Calculated properties

Al2InIr3 (P4/mmm, no. 123), neutral interstitial nitrogen atom (N_i), 24-atom cell, chemical potentials of the pure elements by DFT (LDA) (remark: doubtful: it includes the strain energy of another functional's geometry) -> formation energy 2.29 eV
Ga2InAg (P4/mmm, no. 123), neutral antisite indium on the silver sublattice (In_Ag), 32-atom cell, chemical potentials of the pure elements by DFT (PBEsol) -> formation energy 0.28 eV
BaPt4Al6 (P-6m2), neutral Al vacancy (11-fold site), 33-atom cell, from the pure elements by DFT (r2SCAN) -> formation energy 2.47 eV
GeSi11 (P31m), neutral Ge-on-Si antisite (site 4 of 5), 36-atom cell, Si-rich by DFT (PBEsol) -> formation energy -0.12 eV
Ti4CrAlN2 (P-6m2), neutral Cr-on-Al antisite, 32-atom cell, from the pure elements by SevenNet-l3i5 (machine-learned potential) -> formation energy 2.28 eV
Co3YLa7 (P3, no. 143), neutral cobalt monovacancy (V_Co), 33-atom cell, chemical potentials of the pure elements by DFT (PBEsol) -> formation energy 0.18 eV
Al7As5Sb2 (Cm), neutral Cu interstitial, 28-atom cell, from the pure elements by DFT (PBEsol) (remark: doubtful: it relaxed to a cell whose proportions differ from the given one's by over 8%) -> formation energy 1.32 eV
SrGe2 (Pnma), neutral Sr vacancy (11-fold site), 24-atom cell, Ge-rich by DFT (r2SCAN) -> formation energy 2.51 eV
SnSi4 (I-4m2), neutral Si-on-Sn antisite, 30-atom cell, Sn-rich by hybrid DFT (HSE06) (remark: doubtful: it includes the strain energy of another functional's geometry) -> formation energy -0.54 eV
InZr3CN (P-3m1, no. 164), neutral zirconium monovacancy (V_Zr) (next to 3 C), 36-atom cell, chemical potentials of the pure elements by PET-OMAD-S (machine-learned potential) -> formation energy 5.10 eV
ZnMg7O8 (P4/mmm, no. 123), neutral oxygen monovacancy (V_O) (site 3 of 4), 32-atom cell, chemical potentials of the pure elements by SCAN (remark: doubtful: it includes the strain energy of another functional's geometry) -> formation energy 6.25 eV
Ni3IrGe2 (Pmc21, no. 26), neutral nickel monovacancy (V_Ni) (4-fold site), 24-atom cell, chemical potentials of the pure elements by DFT (r2SCAN) -> formation energy 0.51 eV
WIr2Rh (Amm2), neutral W vacancy (site 2 of 2), 32-atom cell, from the pure elements by vdW-DF-C09 (remark: doubtful: it includes the strain energy of another functional's geometry) -> formation energy 3.35 eV
Al2WTi3C2 (P3m1, no. 156), neutral carbon monovacancy (V_C) (next to 6 Ti), 32-atom cell, chemical potentials of the pure elements by DFT (LDA) (remark: doubtful: it includes the strain energy of another functional's geometry) -> formation energy 3.13 eV
Sr2Pd5P2 (P4/mmm), neutral Sr vacancy (16-fold site), 36-atom cell, from the pure elements by hybrid DFT (HSE06) (remark: doubtful: it includes the strain energy of another functional's geometry) -> formation energy 3.56 eV
Ni2Co2GeSi3 (Pm, no. 6), neutral antisite silicon on the germanium sublattice (Si_Ge), 32-atom cell, chemical potentials of the pure elements by PET-OMat-S (machine-learned potential) -> formation energy -0.54 eV
YPtAs (P63/mmc), neutral As interstitial, 36-atom cell, from the pure elements by DFT (PBEsol) (remark: doubtful) -> formation energy 1.02 eV
Ta4WRu3 (I4/mmm), neutral W vacancy, 32-atom cell, from the pure elements by DFT (r2SCAN) -> formation energy 1.72 eV
Al2CoRu (Pmm2, no. 25), neutral aluminum monovacancy (V_Al) (next to 6 Al, 2 Co and 6 Ru), 24-atom cell, chemical potentials of the pure elements by PET-OMat-S (machine-learned potential) -> formation energy 4.06 eV
CoPtNi3Al3 (Pm), neutral Al vacancy (site 1 of 3), 24-atom cell, from the pure elements by DFT (r2SCAN) -> formation energy 2.81 eV
Au3MnLa2Ge4 (P-4m2, no. 115), neutral antisite gold on the germanium sublattice (Au_Ge) (site 2 of 3), 30-atom cell, chemical potentials of the pure elements by DFT (r2SCAN) -> formation energy -0.06 eV
elpasolite cesium sodium lanthanum chloride, neutral interstitial chlorine (Cl_i), 30-atom cell, chemical potentials of the pure elements by DFT (r2SCAN) (remark: doubtful: the cell's symmetry or starting geometry may have kept it from a lower structure) -> formation energy 1.36 eV
In3Ga3S8 (Imm2), neutral In vacancy (6-fold site), 28-atom cell, from the pure elements by r2SCAN+rVV10 (remark: doubtful: it includes the strain energy of another functional's geometry) -> formation energy 0.27 eV
Sn3ZnMgO8 (Cm, no. 8), neutral oxygen monovacancy (V_O) (site 1 of 6), 26-atom cell, chemical potentials of the pure elements by hybrid DFT (HSE06) (remark: doubtful: it includes the strain energy of another functional's geometry) -> formation energy 4.22 eV